Computed values

When TiWCN (R3m) is calculated with SevenNet-l3i5 (machine-learned potential), the formation enthalpy is -0.67 eV/atom.
When HfZrO4 (P-4m2) (+3.6% uniaxial strain along [001]) is calculated with revPBE, the calculated band gap Eg is 4.35 eV.